Calculated properties

Sr2InReO6 (P21/c), (010) surface, 11.5 Å film by BLYP => net magnetic moment 0.2 μB/atom
Fe12Pd3Pt (Im-3m) by GGA-PBEsol => net magnetic moment 2.1 μB/atom
Zn2In3MnS8 (R-3m) by OFR2 => net magnetic moment 0.3 μB/atom
La4Al3FeC4N4 (I-42m) by rMS-RPBEl => net magnetic moment 0.1 μB/atom
double perovskite Ca2CrSbO6, (0 1 0)-oriented surface, 8.3 Å thick by GGA-PBEsol => net magnetic moment 0.2 μB/atom
Ti4VN4 (I4/m), (001) surface, 6.3 Å film by r2SCAN+D3(BJ) => net magnetic moment 0.1 μB/atom
Tl2ReBr6 (C2/m), sheet, 1 layer by HSE (remark: not the ground state) => net magnetic moment 0.3 μB/atom
FeCoPd2 (I4/mmm), (100) surface, 3.7 Å film by r²SCAN => net magnetic moment 1.5 μB/atom
IrCo5 (Cm), (0 1 0)-oriented surface, 6.4 Å thick by GGA-PBEsol => net magnetic moment 1.6 μB/atom
D019 Co3Pt, (0001)-oriented surface, 6.1 Å thick by r2SCAN+rVV10 => net magnetic moment 1.6 μB/atom
yttrium monosulphide, slab cut parallel to the (001) plane, roughly 11 Å in thickness, outermost Y sites occupied by Mn by PBEsol+SOC => net magnetic moment 1.1 μB/atom
TaCrAlC (P-6m2), (11-20) surface, 7.4 Å film by N12 => net magnetic moment 0.3 μB/atom
CrPd3Au (C2/c), (1 1 0)-oriented surface, 8.6 Å thick by r2SCAN+rVV10 (remark: not the ground state) => net magnetic moment 0.8 μB/atom
CrPd3Cu3, slab cut parallel to the (0001) plane, film thickness ~11 Å, plane indexed on the ordered lattice by HSE (remark: not the ground state; doubtful: the cells may be in different spin or electronic states, so their differences needn't come from the stated change) => net magnetic moment 0.6 μB/atom
Co2Ge3O8 (C2/m), (1 0 0)-oriented surface, 14.3 Å thick by HISS => net magnetic moment 0.5 μB/atom
Zr5Fe4Rh (P4/mmm), (1 0 1)-oriented surface, 6.2 Å thick by DFT-LDA => net magnetic moment 0.5 μB/atom